Calculated properties

formula	symmetry	system	method	remark	result
(01-1)-oriented MoLiOBr2F3 surface	P-1, No. 2	-	r²SCAN+rVV10	-	surface energy σ 0.2 J m-2
NaGe2Br5	C2, No. 5	-	r²SCAN+rVV10	-	total magnetic moment per atom 0.0 μB per atom
rubidium bismuth arsenide Rb3Bi2As5	P4_1, No. 76	-	r²SCAN+rVV10	-	mean atomic volume 36 Å3/atom
MgNiPdSb	P4/nmm	-	r²SCAN	-	heat of formation -0.4 eV per atom
Cs6Lu8O18	P-1, No. 2	-	r²SCAN	-	D_calc 7.02 g cm⁻³; E_compound − E_competing phases 68 meV per atom; cohesive energy Ec 5.58 eV per atom
CdNiPt2O6	Cmmm	-	r²SCAN+U	-	mean atomic volume 11 Å3/atom
lithium lead telluride Li4PbTe3	R-3m, No. 166	-	r²SCAN+rVV10	-	heat of formation -1.0 eV per atom
Be2Si8C9	P-4m2, No. 115	-	r²SCAN	-	shear modulus of elasticity 205 GPa; modulus of elasticity 472 GPa
thallium indium tantalum selenide Tl2InTaSe4	I-42m, No. 121	-	r²SCAN+rVV10	-	shear modulus of elasticity 9 GPa; modulus of elasticity 23 GPa
copper iron gold oxide Cu3Fe4AuO8	R-3m, No. 166	temperature: 300, grain: 50	r²SCAN+U	without scattering by spins	lattice thermal conductivity along the most conductive direction at room temperature (BTE, r2SCAN+U) 12.50 W/(m K); average κL at room temperature without isotope scattering (r2SCAN+U, phonon BTE) 9.49 W/(m K); κL along a at room temperature (BTE, r2SCAN+U) 7.90 W/(m K); lattice thermal conductivity along the b axis at room temperature (BTE, r2SCAN+U) 7.90 W/(m K); κL along c at room temperature (r2SCAN+U, phonon BTE) 12.50 W/(m K)
potassium germanide K3Ge	P1, No. 1	-	r²SCAN	-	D_calc 1.35 g cm⁻³; E_compound − E_competing phases 44 meV per atom; cohesive energy Ec 1.71 eV per atom; electronic DOS g(EF) 0.44 per eV per atom
Li4CuAgSb2	P-4m2	-	r²SCAN	-	D_calc 5.46 g cm⁻³; E_compound − E_competing phases 21 meV per atom; cohesive energy Ec 2.76 eV per atom